Calculated properties

crystal & space group & theory & remark & alloy formation enthalpy from the Cm parent compounds Hf2N2O and Zr2N2O [meV/atom] \\
\hline
HfZrN2O & Cm & PBE & doubtful: it includes the strain energy of another functional's geometry & -1.16 \\